DFT-PBE run on (112̄0) CoCuSi₄ surface (R3̄m), 5.8 Å slab finished: electron work function = 5.02 eV